Crystal	Symmetry	Case	Functional	Remark	Result
interstitial In near the interface of amorphous SiO2 on amorphous InGaZnO4 (model 2)	-	0.6 Å into the amorphous SiO2 from interface 1, bonded to 6 O at charge +3, bonded to 6 O at charge +1	HISS	one site in one model; a metastable level in HSE06; the same calculation in HSE06 missed its lab check	transition level above valence band of amorphous InGaZnO4 (+2/+1) 2.30 eV
alpha-Al2O3	R-3c	C(Al)–Mg(Al), charge +3, spin 3/2, about C1 symmetry, nucleus: C with 3 O at 1.28 to 1.31 Å, part of the defect, 2.8 Å from the atom with the most spin	DFT-HSE06	the ground state is unsure	principal ¹³C hyperfine value (smallest in size) -0.59 MHz; principal ¹³C hyperfine value (middle in size) -0.72 MHz; principal ¹³C hyperfine value (largest in size) 0.93 MHz; core-polarization part of the isotropic ¹³C hyperfine coupling -0.21 MHz